| formula | space group | case | method | remark | result |
|---|---|---|---|---|---|
| chalcopyrite GaLiSe₂ | - | - | r²SCAN with spin-orbit coupling | - | CBM Rashba splitting parameter calculated with r²SCAN 0.01 eV Å; valley splitting at the valence band maximum (r2SCAN) 0.000 meV |
| ZrLaN₂I | Cmcm | - | r²SCAN+rVV10 | - | density 5.76 g cm⁻³; E_compound − E_competing phases 171 meV atom⁻¹; cohesive energy per atom 5.95 eV per atom |
| TlCdBa | P6₃/mmc | - | r2SCAN | - | modulus of rigidity 19 GPa; E 46 GPa |
| VClF₃ | Aea2 | bands: r2scan | constrained RPA (on r²SCAN's bands without spin) | - | cRPA Hubbard U for the frontier d bands 4.6 eV; Hund's exchange JH of the frontier d bands from constrained RPA 0.45 eV; correlation strength U/W of the frontier d bands from constrained RPA 3.14; interionic electron-transfer cost normalised to the hopping-induced spread of the orbitals 4.50 |
| Ni₃MnP₂ | Pn3̄m | - | r2SCAN | - | net spin moment 0.00 Bohr magnetons per atom |
| VSrF₄ | Cmc2₁ | - | r²SCAN+U | - | V/N 14.3 Å³/atom |
| Cs2KInBi2 | Ibam | - | PBE | - | density 4.86 g cm⁻³; cohesive energy per atom 2.02 eV per atom |
| Nb₆CsI₁₁ | P6₃22 | - | r²SCAN+rVV10 | the magnetic order is undecided | largest local moment 0.57 μ_B; saturation magnetic polarisation Js 0.00 T; ferromagnetic stabilization energy relative to the lowest competing magnetic order -7 meV per magnetic atom |